DFT results

## ZrCl4 in #13
LDA results
remark: doubtful
mh* (harmonic average over directions): 1.429 m₀

## Li2SrNb2O7 in Cmcm
r2SCAN+rVV10 results
mh* (harmonic average over directions): 2.704 m₀

## SnZnSe2 in R3m, sheet, 2 layers
PBE+D3(BJ) results
mh* (harmonic average over directions): 0.229 m₀

## Zr2TiHfO8 in #111
vdW-DF-cx results
remark: doubtful
mh* (harmonic average over directions): 2.323 m₀

## ZrGeSi4N8 in #216
revPBE results
mh* (harmonic average over directions): 1.422 m₀

## Nb2ZnCdO7 in #5
PBE results
remark: doubtful
mh* (harmonic average over directions): 2.677 m₀

## SnGe2N4 in #11
PBE results
remark: doubtful
mh* (harmonic average over directions): 5.781 m₀

## Ga4TeSeS2, atomically thin sheet
PBE results
mh* (harmonic average over directions): 0.209 m₀

## PbBr2 in #62, atomically thin sheet, 1 monolayer
LDA results
remark: doubtful
mh* (harmonic average over directions): 1.496 m₀

## GaAl3Zn6O12 in #6
LDA results
mh* (harmonic average over directions): 1.196 m₀
enthalpy of mixing ΔH_mix from the R3m end members Zn3Ga2O6 and Zn3Al2O6: 14.66 meV/atom

## BiSbSeTe2 in #12, atomically thin sheet, 1 monolayer
PBE+D3(BJ) results
remark: doubtful
mh* (harmonic average over directions): 0.783 m₀

## GaAl4ScN6 in #8
PBEsol results
remark: doubtful
mh* (harmonic average over directions): 0.634 m₀

## Al2Ga5InP8 in #82
PBEsol results
mh* (harmonic average over directions): 0.237 m₀
enthalpy of mixing ΔH_mix from the I-42m end members In3AlP4 and Ga3AlP4: 6.678 meV/atom

## Al2YLaO6 in #155
r2SCAN results
remark: doubtful
mh* (harmonic average over directions): 1.028 m₀

## Al8In2P5As5 in #8
PBE results
mh* (harmonic average over directions): 0.424 m₀

## HfGeSi4N8 in #6
GFN1-xTB (tight binding) results
remark: doubtful
mh* (harmonic average over directions): 2.449 m₀

## ordered Ga0.8Al0.2As in #8
PBEsol results
remark: doubtful: it relaxed to a cell whose proportions differ from the given one's by over 8%
mh* (harmonic average over directions): 0.091 m₀
G_VRH: 41.33 GPa
Hill-averaged Young's modulus: 103.9 GPa
single-crystal elastic constant C11: 133.8 GPa
single-crystal elastic constant C12: 44.14 GPa

## YLuO3 in #12
PBEsol results
mh* (harmonic average over directions): 0.888 m₀

## ZnMnCl4 in #12
r2SCAN+rVV10 results
mh* (harmonic average over directions): 1.495 m₀
maximum site-projected spin moment: 4.458 μB

## MgZnIn4O8 in F-43m
PBEsol results
remark: doubtful
mh* (harmonic average over directions): 1.590 m₀

## PdBaLiH3 in #194
WC results
mh* (harmonic average over directions): 0.441 m₀

## WSSe in Cm
r2SCAN+D3(BJ) results
mh* (harmonic average over directions): 0.741 m₀

## GeSb2S2Te2 in #160
r2SCAN+rVV10 results
mh* (harmonic average over directions): 0.238 m₀

## Nb2Sc2Sr3BaO12 in #99
LDA results
remark: doubtful
mh* (harmonic average over directions): 1.506 m₀